1. low-density a-InGaZnO4 (ρ = 5.24 g/cm³), O atom (bonded to 2 In and 1 Zn; 3.29 Å from the defect) at interstitial H (charge -1; as a hydroxyl; nearest metals Zn at 2.5 Å, In at 2.5 Å, In at 2.6 Å, Zn at 2.6 Å and In at 3.6 Å): r2SCAN (remark: such values missed their lab check; a learned potential made the glass; metals trap two of the electrons, and in HSE06 such forms are almost never as stable as charge +1; includes a lasting rearrangement of the glass) ¹⁷O quadrupole coupling constant (C_Q) 5.17 MHz, electric-field-gradient (EFG) asymmetry η 0.21